We ran DFT-PBEsol on In3As2Sb (No. 156) (uniaxial strain ε = -0.75% along [11-20]) and found that its energy relative to the unstrained cell is 0.202 meV/atom and its uniaxial stress, positive in tension is -0.381 GPa.
When MgSiO3 (No. 161) (-2.4% uniaxial deformation along [1-100], cell otherwise fixed) is calculated with revPBE, the energy relative to the unstrained cell is 7.736 meV/atom and the uniaxial stress, positive in tension is -11.16 GPa.
When SnSiO4 (No. 5) (+1.5% uniaxial deformation along [010], cell otherwise fixed) is calculated with MACE-MPA-0 (machine-learned potential), the energy relative to the unstrained cell is 0.873 meV/atom and the uniaxial stress, positive in tension is 1.025 GPa.
When Zn2SeTe (No. 156) (under biaxial strain of +1.5% in the (11-20) plane) is calculated with PET-OMat-S (machine-learned potential), the energy relative to the unstrained cell is 3.255 meV/atom and the mean in-plane stress, positive in tension is 1.299 GPa.
When MnP-type CoAs (under biaxial strain of -3% in the (001) plane) is calculated with DFT-PBE (remark: doubtful), the energy relative to the unstrained cell is 21.93 meV/atom.
We ran PET-OMat-S+D3(BJ) (machine-learned potential) on zinc-blende AlP (F-43m) (+1.2% uniaxial strain along [110]) and found that its energy relative to the unstrained cell is 1.054 meV/atom and its uniaxial stress, positive in tension is 1.415 GPa.
When monoclinic Ga2O3 (under biaxial strain of +2.4% in the (001) plane) is calculated with GFN1-xTB (tight binding), the energy relative to the unstrained cell is 9.887 meV/atom and the mean in-plane stress, positive in tension is 5.675 GPa.
We ran DFT-PBE on MgCoNi2C (No. 123) (sheared by +3% between the [100] and [001] axes) (remark: doubtful: it includes the strain energy of another functional's geometry) and found that its energy relative to the unstrained cell is 2.621 meV/atom.
When h-BN (uniaxial strain ε = +0.5% along [1-100]) is calculated with GFN1-xTB (tight binding), the energy relative to the unstrained cell is 0.543 meV/atom and the uniaxial stress, positive in tension is 3.833 GPa.
When InGaN2 (P3m1) (-2% uniaxial strain along [11-20]) is calculated with DFT-PBEsol, the energy relative to the unstrained cell is 3.419 meV/atom and the uniaxial stress, positive in tension is -4.032 GPa.
We ran rigid-ion Morse (force field) on MgZnO2 (No. 6) (-2.25% equibiaxial strain in (001), other strain components zero) and found that its energy relative to the unstrained cell is 10.96 meV/atom and its mean in-plane stress, positive in tension is -6.900 GPa.
We ran CHGNet 0.3.0 (machine-learned potential) on rocksalt YAs (-2.25% uniaxial deformation along [001], cell otherwise fixed) and found that its energy relative to the unstrained cell is 4.496 meV/atom and its uniaxial stress, positive in tension is -2.665 GPa.
We ran rigid-ion Morse (force field) on SrCaTi2O6 (I-42m) (-0.8% biaxial strain in the (001) plane) and found that its energy relative to the unstrained cell is 1.215 meV/atom and its mean in-plane stress, positive in tension is -2.089 GPa.
When CuInSe2 (P3m1) (+2% biaxial strain in the (0001) plane, other dimensions held) is calculated with PET-MAD-S 1.6 (machine-learned potential), the energy relative to the unstrained cell is 7.913 meV/atom and the mean in-plane stress, positive in tension is 2.460 GPa.
We ran GFN1-xTB (tight binding) on a 2D sheet of MoSSe (biaxial in-plane strain ε = +1.5%) and found that its energy relative to the unstrained cell is 4.394 meV/atom and its mean in-plane stress, positive in tension is 1.437 N/m.
We ran DFT-r2SCAN on rhombohedral Al4C3 (+3% equibiaxial strain in (0001), other strain components zero) and found that its energy relative to the unstrained cell is 27.50 meV/atom and its mean in-plane stress, positive in tension is 12.12 GPa.
We ran MACE-MPA-0 (machine-learned potential) on VWSi4 (No. 12) (under biaxial strain of +1% in the (001) plane) and found that its energy relative to the unstrained cell is 3.967 meV/atom and its mean in-plane stress, positive in tension is 4.767 GPa.
We ran PET-OMat-S (machine-learned potential) on HfZrO4 (No. 115) (under biaxial strain of +1% in the (001) plane) and found that its energy relative to the unstrained cell is 3.869 meV/atom and its mean in-plane stress, positive in tension is 5.352 GPa.
When InGaSSe (P-6m2) (+1.5% biaxial strain in the (0001) plane) is calculated with PET-OMAD-S+D3(BJ) (machine-learned potential), the energy relative to the unstrained cell is 3.303 meV/atom and the mean in-plane stress, positive in tension is 1.453 GPa.
We ran PBE+D3(BJ) on In4Te2SeS (P3m1) (-1.5% biaxial strain in the (0001) plane, other dimensions held) and found that its energy relative to the unstrained cell is 4.208 meV/atom and its mean in-plane stress, positive in tension is -1.241 GPa.
We ran PET-OMat-S (machine-learned potential) on PdAuSn2 (No. 164) (uniaxial strain ε = -0.75% along [0001]) and found that its energy relative to the unstrained cell is 0.273 meV/atom and its uniaxial stress, positive in tension is -0.564 GPa.
We ran DFT-PBEsol on a 2D sheet of TiSnS4 (biaxial in-plane strain ε = +4.8%) and found that its energy relative to the unstrained cell is 38.33 meV/atom and its mean in-plane stress, positive in tension is 3.375 N/m.
We ran DFT (LDA) on Ge3Si (No. 187) (uniaxial strain ε = +2% along [0001]) and found that its energy relative to the unstrained cell is 4.542 meV/atom and its uniaxial stress, positive in tension is 3.401 GPa.
When GaSb (under biaxial strain of +2% in the (001) plane) is calculated with DFT-PBEsol, the energy relative to the unstrained cell is 5.057 meV/atom and the mean in-plane stress, positive in tension is 1.518 GPa.
When WMoGe2Si2 (No. 8) (under biaxial strain of -2% in the (010) plane) is calculated with SevenNet-l3i5 (machine-learned potential), the energy relative to the unstrained cell is 11.31 meV/atom and the mean in-plane stress, positive in tension is -6.437 GPa.
When HgZnS2 (Cm) (+0.75% biaxial strain in the (010) plane) is calculated with DFT-PBEsol, the energy relative to the unstrained cell is 0.732 meV/atom and the mean in-plane stress, positive in tension is 0.776 GPa.
We ran DFT (LDA) on In2PSb (P3m1) (+1.5% uniaxial strain along [0001], other dimensions held) and found that its energy relative to the unstrained cell is 2.235 meV/atom and its uniaxial stress, positive in tension is 1.618 GPa.
We ran DFT-PBE on Ca2TiGeN4 (No. 82) (under biaxial strain of -3% in the (001) plane) and found that its energy relative to the unstrained cell is 7.053 meV/atom and its mean in-plane stress, positive in tension is -2.274 GPa.
When Pb7S6Se (No. 12) (+2% uniaxial deformation along [001], cell otherwise fixed) is calculated with CHGNet 0.3.0 (machine-learned potential), the energy relative to the unstrained cell is 1.470 meV/atom and the uniaxial stress, positive in tension is 0.858 GPa.
When tetragonal La2CoO4 (No. 139) (under biaxial strain of -2% in the (110) plane) is calculated with MACE-MPA-0 (machine-learned potential), the energy relative to the unstrained cell is 7.723 meV/atom and the mean in-plane stress, positive in tension is -4.630 GPa.
When Na3CuO3 (P42/mnm) (+1.5% biaxial strain in the (110) plane) is calculated with SevenNet-0 (machine-learned potential), the energy relative to the unstrained cell is 2.058 meV/atom and the mean in-plane stress, positive in tension is 1.557 GPa.
We ran non-SCC DFTB (tight binding) on SiO2 (No. 139) (uniaxial strain ε = -1% along [100]) and found that its energy relative to the unstrained cell is 0.141 meV/atom and its uniaxial stress, positive in tension is -0.246 GPa.